Computed values

At the DFT-HSE06 level, a C dangling bond back-bonded to three Si atoms near the interface of SiO2 on the polar (0001) and (000-1) faces of 4H-SiC (0.8 Å into the 4H-SiC from interface 2, the C face, (000-1), of 4H-SiC against SiO2, total charge 0, reaction: C-H + HCl → C-Cl + H2) (remark: one path at one site in one model; not checked against measurements) shows a forward activation energy of 6.47 eV, a reverse energy barrier of 3.97 eV and an energy change of the reaction (products minus reactants) of 2.50 eV. According to DFT-r2SCAN, interstitial O near the interface of amorphous Al2O3 on amorphous InGa3Zn2O8 (0.9 Å into the amorphous InGa3Zn2O8 from interface 2, bonded to 1 Al + 1 Ga + 1 O at charge +2, bonded to 1 Ga + 1 In + 1 Zn at charge -2) (remark: one site in one model; includes a wider rearrangement of the stack; the defect moves or rebonds away from this site; not converged with the cell's size; its depth differs with its charge; the same calculation in HSE06 missed its lab check) has an effective correlation energy U_eff at charge state 0 of 0.76 eV and an effective correlation energy U_eff at charge state -1 of -0.24 eV. At the transition-state theory on HSE06-D3(BJ)//r2SCAN+rVV10 level, the reaction H2O(g) → OH* + H* (dissociative adsorption; OH goes to the Si atom and H to the Ge atom) at the two atoms of one dimer (bare Si and bare Ge) on clean Si(001)-2×1 (2.36 nm² cell) (remark: r2SCAN+rVV10 missed its lab check on barriers) shows a log10 k_ads→TS (k in s⁻¹) at 800 °C of 10.1 and a log10 k_ads→TS (k in s⁻¹) at 1000 °C of 10.5. At the ωB97M-V/SMD//B3LYP-D4 level, the aqueous cleavage of the Zn-O bond of Zn(OH)(H2O)2-OZn(OH)(H2O)2 (a cluster model of an oxide of In, Ga, Zn or Sn, such as IGZO or ITO) by F⁻ (explicit solvation by 3 further H2O, 1 mol dm⁻³ etchant, mechanism in which the metal first coordinates the new ligand) (remark: this method missed its lab check; includes the metal's uptake of water; the metal may hold too few waters; forms with a further bridge, which can be much lower, were left out) shows a Gibbs free energy of the reactant complex relative to the separated reactants at 25 °C of -1.5 kJ mol⁻¹, a Gibbs free energy of the first transition state (Zn-F bond formation) relative to the separated reactants at 25 °C of 17.5 kJ mol⁻¹, a relative Gibbs energy ΔG of the intermediate (bond uncleaved, incoming non-water group bound to the metal, 25 °C, separated reactants as zero) of -3.5 kJ mol⁻¹, a ΔG‡(TS2) with respect to the separated reactants for Zn–O bond scission at 25 °C of 27.3 kJ mol⁻¹ and a G_rel of the product complex (25 °C, reference: infinitely separated reactants) of 8.4 kJ mol⁻¹. At the scalar-relativistic r2SCAN level, a free pair of neutral hydrogen and strontium atoms (lowest-energy electronic state found) shows a ΔE from the lowest to the next-lowest electronic configuration found at R = 0.3 Å of 0.22 eV, a ΔE from the lowest to the next-lowest electronic configuration found at R = 0.35 Å of 0.35 eV, a ΔE from the lowest to the next-lowest electronic configuration found at R = 0.4 Å of 0.58 eV and a ΔE from the lowest to the next-lowest electronic configuration found at R = 0.45 Å of 0.85 eV. According to r2SCAN+rVV10, the removal of one surface atom as SiCl(g) on Si(100)-(2×1), with one OH and one H on each dimer, and every OH on the same side of the row, after replacing 2.5 OH per nm² by Cl (1.18 nm² cell) (remark: not checked against measurements; an upper bound) has an E_removal (easiest site found, any ligands from the surface) of 6.23 eV. At the scalar-relativistic r2SCAN level, a free pair of neutral tellurium and thallium atoms (lowest-lying state found, unrestricted orbitals) shows an expectation value of the S² operator with the atoms 0.9 Å apart of 1.30, an expectation value of the S² operator with the atoms 1 Å apart of 0.76, an expectation value of the S² operator with the atoms 1.1 Å apart of 0.75, an expectation value of the S² operator with the atoms 1.2 Å apart of 0.75, an expectation value of the S² operator with the atoms 1.3 Å apart of 0.75 and an expectation value of the S² operator with the atoms 1.4 Å apart of 0.75. At the DFT-PBEsol level, hexagonal LuCd2 [P6/mmm, No. 191] (remark: not checked against measurements; the lattice has imaginary phonons at 295 K in one or more functionals) shows an a-axis Drude plasma energy squared of 27.3 eV² and a ħ²ω_p² (Drude, E ∥ c) of 51.2 eV². According to ωB97M-V//ωB97X-D3(BJ), the formation of the HOB(OH)B(O)OH⁺/H⁻ ion pair (cation rearranged) in electron collisions with free B2(OH)4 molecules (parent molecule: tetrahydroxydiboron) (remark: not checked against measurements) has a 0 K thermochemical threshold energy of 8.62 eV. At the r2SCAN+rVV10 level, polar orthorhombic (Pca21) HfO2 with Ti on 6.25% of the cation sites ((111) film at +3% biaxial strain, one quasi-random Hf30Ti2O64 cell, uniform polarization reversal through the tetragonal structure) (remark: this method missed its lab check; real films switch at far lower fields) shows an intrinsic E_c from the steepest slope of the path (forward) of 14.6 MV/cm and an intrinsic coercive field from the maximum slope of the switching path, backward of 8.9 MV/cm. At the r2SCAN+rVV10 level, bis(cyclopentadienyl)ruthenium adsorbed on native oxide of tungsten, modeled as amorphous WO3 with 4.1 OH per nm² (surface cell area 1.46 nm²) (remark: one patch of a glass that a learned potential made) shows a difference in cell dipole moment, after minus before adsorption (positive if its positive end points outward) of 0.59 e Å, a ZPE correction to the adsorption energy of 0.05 eV and an adsorption entropy from harmonic vibrational frequencies at 250 °C and 1 bar of -171 J/(mol K). According to PBE0-D3(BJ)/SMD//B3LYP-D4, the aqueous cleavage of the Si-O bond of Si(CH3)3-OSi(OH)3 (a cluster model of a silylated oxide or low-k film) by NH2OH (by its O) (3 further explicit waters, etchant at 1 mol/L, direct path with no adduct) (remark: this method missed its lab check; a lower path may exist) has a maximum Gibbs energy rise from the reactants or any minimum to a later transition state at 25 °C of 121.4 kJ mol⁻¹ and a log₁₀(k_TST/s⁻¹) per bond (25 °C, [etchant] = 1 M) of -8.5. According to r2SCAN+rVV10, acetylacetone (enol) adsorbed on hydroxylated anatase TiO2(001), with 4.7 terminal OH per nm² (coverage 0.78 per nm², intact) (remark: the real surface's reconstruction is left out) has a shortest bond length between an O atom of the adsorbate and an Ti atom of the surface of 2.22 Å, an O-H(surf)···O hydrogen bond length (shortest, H···O) of 2.04 Å, a largest change in C-O bond length on adsorption of 0.023 Å, a largest change in O-H bond length on adsorption of -0.016 Å and a maximum adsorption-induced C–C bond length change of -0.015 Å. According to scalar-relativistic ωB97M-V, a free pair of neutral titanium and strontium atoms (lowest-lying state found, unrestricted orbitals) (remark: unlike r2SCAN's) has a N↑ − N↓ at 1.8 Å separation of 0.00. According to DFT-r2SCAN, an O atom (bonded to 1 In, 1 Ga and 2 Zn at 1.89 to 2.17 Å) in amorphous InGaZnO4 (cooled at 270 K/ps) (defect-free, quenched sample 1) (remark: such values missed their lab check; a learned potential made the glass) has a nuclear quadrupole coupling constant C_Q of ¹⁷O of -2.25 MHz and an electric-field-gradient (EFG) asymmetry η of 0.73. According to B2GP-PLYP-D3(BJ)//ωB97X-D3(BJ), the gas-phase ion-pair formation e⁻ + GaMe(tBu) → GaMe⁺ + tBu⁻ + e⁻ (remark: not checked against measurements) has a 0 K thermochemical threshold energy of 8.90 eV. According to DFT-r2SCAN, an O atom (neighbours Zn at 1.94 Å (which has 4 O), Zn at 2.00 Å (4 O), Zn at 2.01 Å (4 O), Zn at 2.04 Å (4 O); 2.44 Å from the defect) at interstitial H (charge 0; as H on metal; nearest metals Zn at 1.7 Å, Zn at 1.8 Å, Zn at 2.9 Å, Zn at 3.2 Å and Zn at 3.2 Å) in amorphous oxide of In and Zn in the atomic ratio 1:5 (remark: a learned potential made the glass; this form is never the stable one in HSE06) has a ¹⁷O isotropic hyperfine coupling constant of -51.0 MHz, a ¹⁷O hyperfine tensor eigenvalue closest to zero of -25.0 MHz, a ¹⁷O hyperfine tensor eigenvalue of second-largest magnitude of -25.0 MHz and a ¹⁷O HFC tensor principal value of greatest magnitude of -104 MHz. At the r2SCAN with semicore states level, an O atom (bonded to 1 In and 2 Ga at 1.82 to 2.14 Å) in amorphous indium gallium zinc oxide with an atomic ratio of In:Ga:Zn = 2:3:1 (pristine structure from quench run 2) (remark: such values missed their lab check; a learned potential made the glass) shows a nuclear quadrupole coupling constant C_Q of ¹⁷O of 3.29 MHz. According to LAK + Boltzmann transport with a constant mean free path, hexagonal SrHg2 [P6/mmm, No. 191] (r2SCAN-optimized geometry) (remark: the same calculation in r2SCAN missed its lab check; the lattice has imaginary phonons at 295 K in one or more functionals) has a single-band carrier concentration at 295 K from the absolute value of the mean R_H of 2.78 ×10²² cm⁻³ and a μ_Hall/ℓ (T = 295 K, MFP ℓ in nm) of 1.33 cm² V⁻¹ s⁻¹. According to HSE06 + Boltzmann transport with a constant mean free path, rhombohedral Sr3Ag2 [R-3, No. 148] (r2SCAN-optimized geometry) (remark: the same calculation in r2SCAN missed its lab check) has a single-band carrier concentration at 295 K from the absolute value of the mean R_H of 3.85 ×10²² cm⁻³ and a μ_Hall/ℓ (T = 295 K, MFP ℓ in nm) of 0.547 cm² V⁻¹ s⁻¹. According to rev-vdW-DF2, Si in place of one N atom 2.4 Å below the N-terminated ε-TaN(10-11) surface has a vertical offset of Si above the highest atoms of the clean substrate of -2.21 Å, a deviation of the silicon atom from the regular lattice position of 0.25 Å, a shortest d(Si–Ta) of 2.29 Å, a shortest d(Si–N) of 2.58 Å, a net charge on silicon (Bader partitioning) of -0.23 e and a largest atomic displacement in the host lattice of 0.42 Å. According to harmonic transition-state theory on r2SCAN+rVV10//rev-vdW-DF2, *HCOOH → *CHOH + *O on Mo(110) predosed with fluorine to 10.7 atoms nm⁻² (supercell area of 1.12 nm²) (remark: the same calculation in rev-vdW-DF2 missed its lab check on clean surfaces' barriers; the layer rearranges into a higher form than its reference, and a lower one may exist; the layer has a lower arrangement that the search missed; the barrier may be far too high, as the top wasn't joined to the reactant; no saddle, as the path falls straight to the products) has a log10(k_1/s⁻¹), forward step, T = 200 °C of 7.2, a log10(k_1/s⁻¹), forward step, T = 300 °C of 8.2, a log10(k_1/s⁻¹), forward step, T = 400 °C of 8.9 and a base-10 logarithm of the per-site reverse rate constant in s⁻¹ at 300 °C and unit coverages of -2.4. According to HSE06 ΔSCF on r2SCAN+rVV10 geometries, a surface Si atom (bonded to 3 O, and to C of the adsorbate; 1.4 Å below the adsorbate-free surface's top heavy atom) beside reacted MgCp2 (split into C5H5Mg (on O) and C5H5 (on Si)) on surface of dried amorphous SiO2, with exposed Si atoms under strain and 1.4 free OH per square nanometre (adsorbed at an areal density of 0.69/nm²) (remark: its lab check passed, but had no case like this; one small patch, and a learned potential made the glass; the surface is metastable, as it has a lower form; other products may be lower) has a Si 2p3/2 core ionization energy (relative to the vacuum level of the surface with no adsorbate, calibrated using one experimental peak) of 108.22 eV and a Si 2p3/2 binding energy shift relative to the substrate peak of -0.63 eV. At the ωB97M-V//ωB97X-D3(BJ) level, the electron-induced heterolytic cleavage BrF4 → BrF3⁺ + F⁻ in the gas phase (remark: not checked against measurements) shows a 0 K thermochemical threshold energy of 9.73 eV. At the DFT-r2SCAN level, an O atom (bonded to 1 Ga and 2 Zn; 3.47 Å from the defect) at an O vacancy (charge 0; the missing O was bonded to 1 In and 3 Zn; nearest metals In at 1.5 Å, Zn at 1.8 Å, Zn at 1.9 Å, Zn at 2.6 Å and Zn at 3.0 Å) in amorphous indium gallium zinc oxide with an atomic ratio of In:Ga:Zn = 5:1:6 (remark: not checked against measurements; a learned potential made the glass; with the core hole its sign may differ) shows an initial-state O 1s core-level binding energy shift relative to the O average in the defect-free film of -0.21 eV and an initial-state ΔBE(O 1s) vs. the same atom without the defect of 0.00 eV. At the DFT-r2SCAN level, Mg migration by the interstitial mechanism in rutile GeO2 [P42/mnm] (path: the lowest for long-range travel along one line, charge +2) (remark: not checked against measurements) shows an E_m(ΔV/V_0 = -1.5%, hydrostatic strain) of 0.435 eV, an E_m(ΔV/V_0 = +1.5%, hydrostatic strain) of 0.373 eV, a migration energy at -2% biaxial strain in the (001) plane of 0.493 eV, a migration energy at +2% biaxial strain in the (001) plane of 0.323 eV, a lowest migration barrier over all orientations with uniaxial stress along [100] giving -1% strain of 0.499 eV and a lowest migration barrier over all orientations with uniaxial stress along [100] giving +1% strain of 0.474 eV. At the HSE06 on r2SCAN+rVV10 geometries level, monoclinic (P21/c) Hf0.5Zr0.5O2 with Si on 3.12% of the cation sites and uncompensated vacancies on 1.56% of the O sites (stress-free, one quasi-random Zr16Hf15SiO63 cell) (remark: not checked against measurements) shows a ΔE relative to the polar Pca2_1 phase of -49.4 meV per formula unit. At the r2SCAN-D4/SMD//B3LYP-D4 with no outer waters level, the aqueous conversion of [Zr(C2H5NO2)(OH)2(H2O)4]²⁺ (distorted dodecahedral, singlet, ligand bound by 2 carboxyl O, protonated at amine N) to [Zr(C2H5NO2)(OH)2(H2O)5]²⁺ (dodecahedral, singlet, ligand bound by 1 carboxyl O, protonated at amine N) (balanced by liquid water; ligand, in any protonation state: glycinate) (remark: not checked against measurements) shows a ΔG⦵ at 25 °C of 14.7 kJ mol⁻¹. At the LAK on r2SCAN geometries level, a Zn atom (bonded to 5 O; to 4 O without the defect; 2.46 Å from the defect) at interstitial H (charge +1; as a hydroxyl; nearest metals Zn at 2.4 Å, In at 2.4 Å, Zn at 2.5 Å, Zn at 2.7 Å and Zn at 2.7 Å) in amorphous indium gallium zinc oxide with an atomic ratio of In:Ga:Zn = 1:3:2 (remark: such values missed their lab check; a learned potential made the glass) shows a ⁶⁷Zn NMR quadrupolar coupling parameter C_Q of 28.3 MHz. According to PBE0-D3(BJ)//ωB97X-D3(BJ), the gas-phase DEA channel TeBr(NH2) + e⁻ → TeBr + NH2⁻ (remark: not checked against measurements) has a 0 K thermochemical threshold energy of 1.72 eV. According to binary-encounter-Bethe (BEB) theory on Hartree-Fock orbitals with an ωB97M-V threshold, gaseous Mo(CO)3(PMe3) (name: tricarbonyl(trimethylphosphine)molybdenum) (remark: not checked against measurements; Hartree-Fock's electronic state may differ from DFT's) has a total electron impact ionisation cross-section at 50 eV of 23.9 Å², a total electron impact ionisation cross-section at 70 eV of 25.6 Å², a total electron impact ionisation cross-section at 100 eV of 25.2 Å², a total electron impact ionisation cross-section at 200 eV of 20.5 Å², a total electron impact ionisation cross-section at 500 eV of 12.2 Å² and a total electron impact ionisation cross-section at 1000 eV of 7.46 Å². According to r2SCAN on HSE06 geometries, B on C's site next to B on C's site in 4H-SiC [P63mc] (4H polytype, charge +1, spin 1/2, on the quasi-cubic site of C and the quasi-cubic site of C, about C1 symmetry, nucleus: Si with 3 C at 1.88 to 1.89 Å and 1 B at 1.95 Å, 3.46 Å from the atom with the most spin) (remark: probably depends on the cell's size; the isotropic part lacks core polarization) has a ²⁹Si isotropic hyperfine coupling constant of 9.84 MHz and an A_dip(²⁹Si) (A∥ = A_iso + 2A_dip) of -3.39 MHz.